First-principles data

PBEsol run on FePd2Ni [I4/mmm] finished: density of electronic states g(E) within roughly 0.2 eV on either side of the Fermi level = 0.957 states/eV per atom, ⟨v_F⟩ = 2.661 10⁵ m/s, spin polarization near the Fermi level = -61.39 %, maximum local spin moment = 3.065 μ_B, magnetocrystalline anisotropy energy E_MCA (positive favors an easy axis) = -0.144 meV/atom, magnetocrystalline anisotropy energy per unit volume (positive values favor an easy axis) = -1.794 MJ/m³
HLE17 run on Sc2RuCu [Fm-3m] finished: density of electronic states g(E) within roughly 0.2 eV on either side of the Fermi level = 0.622 states/eV per atom, ⟨v_F⟩ = 4.632 10⁵ m/s
AM05 run on Mo3IrN [Pm-3m] finished: density of electronic states g(E) within roughly 0.2 eV on either side of the Fermi level = 0.873 states/eV per atom
r2SCAN run on Pt5Cu [Cmmm], keeping the Pt5Au lattice finished: density of electronic states g(E) within roughly 0.2 eV on either side of the Fermi level = 1.030 states/eV per atom
HISS run on Ta4Mn [I4/m] finished: density of electronic states g(E) within roughly 0.2 eV on either side of the Fermi level = 0.479 states/eV per atom
TASK run on anti-CdI2-type tantalum hemicarbide, +3% equibiaxial strain in (11-20), other strain components zero finished: density of electronic states g(E) within roughly 0.2 eV on either side of the Fermi level = 0.220 states/eV per atom
HSE06 run on Hg4SiGe3 [Pmm2] finished: density of electronic states g(E) within roughly 0.2 eV on either side of the Fermi level = 0.425 states/eV per atom
HSE06 run on CdSnTe2 [P4/mmm] finished: density of electronic states g(E) within roughly 0.2 eV on either side of the Fermi level = 0.154 states/eV per atom, ⟨v_F⟩ = 8.010 10⁵ m/s
LDA run on Sn3SSe3Te2 [P3m1] finished: density of electronic states g(E) within roughly 0.2 eV on either side of the Fermi level = 0.265 states/eV per atom
r2SCAN run on Sr2Pd2Ag [C2/c] finished: density of electronic states g(E) within roughly 0.2 eV on either side of the Fermi level = 0.306 states/eV per atom, G_H = 21.00 GPa, E_Hill = 55.85 GPa, Poisson's ratio (Voigt–Reuss–Hill average) = 0.330, longitudinal wave speed c_L in a polycrystal = 3.500 km s⁻¹, aggregate shear-wave velocity V_S = 1.763 km s⁻¹
vdW-DF-cx run on TaNbW2 [Pmmm] finished: density of electronic states g(E) within roughly 0.2 eV on either side of the Fermi level = 0.687 states/eV per atom, ⟨v_F⟩ = 6.844 10⁵ m/s
LDA run on ZrTiZnGa [I-4m2], -3.6% biaxial strain in the (001) plane, other dimensions held finished: density of electronic states g(E) within roughly 0.2 eV on either side of the Fermi level = 0.680 states/eV per atom, ⟨v_F⟩ = 3.934 10⁵ m/s, total energy per atom referenced to zero strain = 39.68 meV/atom, mean in-plane stress σ_∥ (positive = tensile) = -12.15 GPa
PBEsol run on Cu6Sn [R-3m] finished: density of electronic states g(E) within roughly 0.2 eV on either side of the Fermi level = 0.295 states/eV per atom, elastic stiffness c11 = 233.4 GPa, elastic stiffness c12 = 109.9 GPa, elastic stiffness c13 = 100.3 GPa, elastic stiffness c33 = 195.4 GPa, elastic stiffness c44 = 27.32 GPa
HSE06 run on RaCr2Bi2 [I4/mmm], P = 0.5 GPa finished: density of electronic states g(E) within roughly 0.2 eV on either side of the Fermi level = 0.327 states/eV per atom, maximum local spin moment = 4.002 μ_B
LDA run on FePt4Ni2Pd [Pm], keeping the FeCo4Ni2Pd lattice finished: density of electronic states g(E) within roughly 0.2 eV on either side of the Fermi level = 1.185 states/eV per atom, spin polarization near the Fermi level = -16.54 %, maximum local spin moment = 2.364 μ_B
HSE06 run on MoPt2Se6 [C2/m] finished: density of electronic states g(E) within roughly 0.2 eV on either side of the Fermi level = 0.116 states/eV per atom, spin polarization near the Fermi level = 56.44 %, maximum local spin moment = 1.929 μ_B
r2SCAN run on KYNb2O6 [I-42m] finished: density of electronic states g(E) within roughly 0.2 eV on either side of the Fermi level = 0.380 states/eV per atom
WC run on cadmium telluride [P6_3/mmc], P = 4 GPa (remark: doubtful) finished: density of electronic states g(E) within roughly 0.2 eV on either side of the Fermi level = 0.347 states/eV per atom
r2SCAN run on Y2TaCo2 [Immm], biaxially strained by +3% in the (001) plane finished: density of electronic states g(E) within roughly 0.2 eV on either side of the Fermi level = 0.868 states/eV per atom, total energy per atom referenced to zero strain = 19.47 meV/atom
LDA (VWN) run on TiCoNiZn [F-43m] finished: density of electronic states g(E) within roughly 0.2 eV on either side of the Fermi level = 0.883 states/eV per atom, ⟨v_F⟩ = 2.738 10⁵ m/s
r2SCAN run on Nb4P5 [I4/m] finished: density of electronic states g(E) within roughly 0.2 eV on either side of the Fermi level = 0.516 states/eV per atom
MS0 run on La2AsTe [P63/mmc] finished: density of electronic states g(E) within roughly 0.2 eV on either side of the Fermi level = 0.500 states/eV per atom
HSE06 run on VRu3 [P6_3/mmc], shear strain of +1.8% between the [0001] and [11-20] directions finished: density of electronic states g(E) within roughly 0.2 eV on either side of the Fermi level = 1.062 states/eV per atom
PBEsol run on FeCo5Ga4 [P4/mmm], biaxially strained by +0.8% in the (100) plane finished: density of electronic states g(E) within roughly 0.2 eV on either side of the Fermi level = 0.542 states/eV per atom, spin polarization near the Fermi level = 11.79 %, maximum local spin moment = 2.774 μ_B, total energy per atom referenced to zero strain = 0.887 meV/atom, mean in-plane stress σ_∥ (positive = tensile) = 1.749 GPa
HSE06+D3(BJ) run on MnFeSe2 [P-4m2] finished: density of electronic states g(E) within roughly 0.2 eV on either side of the Fermi level = 0.271 states/eV per atom, spin polarization near the Fermi level = 60.27 %, maximum local spin moment = 3.938 μ_B
AM05 run on W2Co3Al3 [P4mm], keeping the Ti2Co3Al3 lattice finished: density of electronic states g(E) within roughly 0.2 eV on either side of the Fermi level = 0.835 states/eV per atom
LAK run on molybdenum mononitride [Pnma] finished: density of electronic states g(E) within roughly 0.2 eV on either side of the Fermi level = 0.349 states/eV per atom
optB88-vdW run on FeMoB2 [Amm2] finished: density of electronic states g(E) within roughly 0.2 eV on either side of the Fermi level = 0.561 states/eV per atom, ⟨v_F⟩ = 3.332 10⁵ m/s, spin polarization near the Fermi level = -15.26 %, maximum local spin moment = 1.786 μ_B
PBEsol run on TiCo2NiSi5 [P3m1] finished: density of electronic states g(E) within roughly 0.2 eV on either side of the Fermi level = 0.428 states/eV per atom
r2SCAN run on Ti5V [Amm2] finished: density of electronic states g(E) within roughly 0.2 eV on either side of the Fermi level = 1.129 states/eV per atom
OFR2 run on KAgCl3 [R-3c], biaxially strained by +0.8% in the (0001) plane finished: density of electronic states g(E) within roughly 0.2 eV on either side of the Fermi level = 0.279 states/eV per atom
HSE06 run on Sr2IrPt3Tl4 [P-4m2] finished: density of electronic states g(E) within roughly 0.2 eV on either side of the Fermi level = 0.367 states/eV per atom